Computed values

Compound, Case, Method, Remark, "Hf 4f7/2 core-level binding energy (CLBE, from the surface's pre-adsorption vacuum level, aligned to one measured peak) [eV]"
hydroxyl-covered monoclinic HfO2(-111) with OH densities of 2.3 nm⁻² (terminal) and 2.3 nm⁻² (bridging), "surface Hf atom (bonded to 6 O, and to N of the adsorbate; 1.8 Å below the adsorbate-free surface's top heavy atom) beside intact adsorbed benzotriazole, coverage 0.76 per nm²", HSE06 ΔSCF on r2SCAN+rVV10 geometries, "its lab check passed, but had no case like this; its calibration, in a metal, may not carry over; less sure for a transition metal in a compound", 21.43